Calculated properties

We ran DFT (r2SCAN) on amorphous InGaZnO<sub>4</sub> (quenching rate = 270 K/ps) with one O atom replaced by F (O site, original bond lengths Ga–O 1.90 Å, Zn–O 1.98 and 2.05 Å, In–O 2.19 Å, E<sub>F</sub> at the CBM, referenced to ½F<sub>2</sub> and ½O<sub>2</sub>) (remark: a learned potential made the glass; not checked against measurements; one site in one model) and found that its formation energy (charge +1) is -1.05 eV.

When a gain peak (mostly the O-H stretch of weakly hydrogen-bonded OH bonded to Si) in the infrared difference spectrum (after less before, reacting groups only, field normal to the surface, 20 cm-1 line width) of the step O-H* + SiMe3Cl → O-SiMe3* + HCl on amorphous SiO2 with 4.1 OH per nm² (1.5 nm² cell) is calculated with r²SCAN+rVV10 (remark: such values missed their lab check in r2SCAN+rVV10; one small patch, and a learned potential made the glass; the product may have lower forms), the harmonic wavenumber is 3780 cm-1.